Computed values

## zinc-blende InSb (F-43m), (110) surface, 7.0 Å film
MACE-MPA-0 (machine-learned potential) results
surface energy γ: 0.40 J m⁻²

## AlCScTe (11-20) surface (R3m), 3.8 Å thick film
GGA-PBE results
remark: doubtful: it includes the strain energy of another functional's geometry
surface energy γ: 0.16 J m⁻²

## Pb2SSe (R-3m), (11-20) surface, 4.3 Å film
PET-OMat-S (machine-learned potential) results
surface energy γ: 0.18 J m⁻²

## zinc-blende GaP (110) surface, 5.8 Å thick film
PBE+D3 results
remark: doubtful: it includes the strain energy of another functional's geometry
surface energy γ: 1.02 J m⁻²
measured: surface energy = 0.94 J/m² ((110) face, fracture energy, fracture experiments)

## B2 CoFe (110) surface, 8.0 Å thick film
PET-OMat-S (machine-learned potential) results
surface energy γ: 2.32 J m⁻²

## D011 Al3Ni (010) surface, 7.3 Å thick film
r²SCAN results
remark: doubtful: it includes the strain energy of another functional's geometry
surface energy γ: 1.70 J m⁻²

## Mn2SiGe (P21), (001) surface, 13.8 Å film
GGA-PBEsol results
remark: doubtful: it includes the strain energy of another functional's geometry
surface energy γ: 2.23 J m⁻²

## Al2GaP3 (11-20) surface (P3m1), 7.8 Å thick film
AM05 results
remark: doubtful: it includes the strain energy of another functional's geometry
surface energy γ: 0.91 J m⁻²

## anti-NiAs-type NNb (10-10) surface, 7.7 Å thick film
GGA-PBEsol results
surface energy γ: 2.52 J m⁻²

## Li4N2Sr (110) surface (I4_1/amd), 4.0 Å thick film
vdW-DF-cx results
remark: doubtful: it includes the strain energy of another functional's geometry
surface energy γ: 1.52 J m⁻²

## CrO4Pb (010) surface (Cmmm), 13.4 Å thick film
PET-OMat-S (machine-learned potential) results
surface energy γ: 0.43 J m⁻²

## Cd2AsCl (P3m1), (11-20) surface, 8.9 Å film
GGA-PBEsol results
surface energy γ: 0.15 J m⁻²

## CdO (001) surface (P4_2/mnm), 3.6 Å thick film
r²SCAN results
surface energy γ: 0.96 J m⁻²
measured: CdO (Fm-3m): mean surface energy = 0.5 J/m² (rough surface enthalpy from heat of dissolution of powder, heat of solution calorimetry)

## RhRu2 (001) surface (C2/m), 6.1 Å thick film
GGA-PBEsol results
surface energy γ: 2.85 J m⁻²

## B1 ClLi (001) surface, 12.9 Å thick film
PBE+D3 results
surface energy γ: 0.37 J m⁻²

## Al3Cu (111) surface (Pm-3m), 4.5 Å thick film
GGA-PBEsol results
remark: doubtful: it includes the strain energy of another functional's geometry
surface energy γ: 1.00 J m⁻²